{"formula": "tetragonal lanthanum orthoniobate (LaNbO4)", "sg": "P-4m2", "xc": "GGA-PBEsol", "formation energy per atom [eV per atom]": -2.88}
{"formula": "SnSiC2", "sg": "P3m1", "xc": "SCAN", "remark": "doubtful: it includes the strain energy of another functional's geometry", "formation energy per atom [eV per atom]": 0.99}
{"formula": "Be2Pd3", "sg": "Fmmm", "xc": "rVV10", "remark": "doubtful: it includes the strain energy of another functional's geometry", "formation energy per atom [eV per atom]": -0.49}
{"formula": "orthorhombic intermetallic AgAuSn8", "sg": "C222", "xc": "GGA-PBEsol", "formation energy per atom [eV per atom]": -0.07}